Within vdW-DF, Co1 Ru1 (R-3m) (remark: not the ground state) is found to have a net spin moment of 0.44 μB/atom.